DFT results

Crystal, Case, Method, Remark, "Adsorption energy, with more negative values meaning stronger binding [eV]", ΔE_ads relative to the clean surface (positive = weaker adsorption) [eV]
Ru(chd)(CO)3 adsorbed on Al-terminated RuAl(100) precovered with 6.2 CH3 per nm², "1.61 nm² cell, chd: 1,3-cyclohexadiene", RPBE//rev-vdW-DF2, the same calculation in rev-vdW-DF2 missed its lab check on clean surfaces, 0.52, 0.24